Computed values

Task: estimate the PBEsol result for ZnCd₃P₈ (space group P1).
Answer: G_Hill 32.48 GPa, aggregate Young's modulus Y (VRH) 83.71 GPa, highest phonon frequency at q = 0 for the cell used in the calculation 464.7 cm⁻¹, excess enthalpy over a mechanical mixture of Pna21 CdP₂ and Pna21 ZnP₂ 9.645 meV per atom, isotropic Poisson ratio (VRH) 0.289 and longitudinal wave velocity of the polycrystalline aggregate 5.157 km s⁻¹

Task: estimate the HSE06 result for ZrTi₄VN₆ (space group R3).
Answer: density of states N(E) averaged over approximately EF ± 0.4 eV 0.305 states/eV per atom

Task: estimate the SevenNet-0 (machine-learned potential) result for LaY₂Cu (space group P4/mmm) (remark: without LO-TO splitting).
Answer: highest optical phonon frequency at Γ 136 cm⁻¹

Task: estimate the HSE06 result for B₅N₃PAs (space group Imm2).
Answer: calculated band gap 1.3 eV